{"formula": "Mg₄Cl₃FAt₄", "sg": "I4̄2m", "xc": "PET-MAD-S 1.6+D3(BJ) (machine-learned potential)", "heat of formation [eV atom⁻¹]": -1.58}
{"formula": "HgGa₄Sb₄Te", "sg": "R3m", "xc": "DFT-r2SCAN", "cell length a [Å]": 4.377, "unit-cell parameter c [Å]": 54.29, "calculated density [g/cc]": 6.052, "mean nearest-neighbour distance [Å]": 2.664}
{"formula": "Ba₂CuNiO₄", "sg": "C2/m", "case": "ε_biax = -3% in the (001) plane, all other strains zero", "xc": "DFT-PBEsol", "magnetic moment [μB per atom]": 0.12}
{"formula": "SnSi2", "sg": "Imma", "case": "-1.5% biaxial strain in the (001) plane", "xc": "DFT-r2SCAN", "mean atomic volume [Å³/atom]": 23.9}
{"formula": "MnInSn", "sg": "Pmmm", "xc": "DFT-HSE06", "heat of formation [eV atom⁻¹]": 0.08}
{"formula": "Cs₃Cl₂I", "sg": "P3̄m1", "xc": "DFT-r2SCAN", "mean atomic volume [Å³/atom]": 47.8}
{"formula": "barium disilicide", "sg": "I4₁/amd", "xc": "PBEsol+SOC", "DOS near EF (about ±0.2 eV) [states/eV per atom]": 0.313}
{"formula": "silicon carbide", "sg": "Imm2", "case": "+1.5% biaxial strain parallel to (001)", "xc": "WC", "calculated smallest valence-to-conduction band gap at the same k-point [eV]": 1.507, "experiment": "unstrained SiC (cubic, F-43m): smallest direct gap = 6.0 eV (300 K)"}
{"formula": "YSc₂Rh₃Ni₆", "sg": "C2/m", "xc": "HSE12", "remark": "doubtful: it relaxed to a cell whose proportions differ from the given one's by over 8%", "calculated band gap [eV]": 0.00}
{"formula": "Cs₃LaIn₂S₆", "sg": "Cm", "xc": "DD-r2SCANH", "calculated band gap [eV]": 3.63}
{"formula": "platinum dioxide", "sg": "P6₃mc", "case": "+1% biaxial strain parallel to (0001)", "xc": "GW (G0W0 from r2SCAN)", "calculated smallest valence-to-conduction band gap at the same k-point [eV]": 3.270}
{"formula": "LaAlSi", "sg": "I41md", "xc": "MACE-MPA-0 (machine-learned potential)", "mean atomic volume [Å³/atom]": 22.9}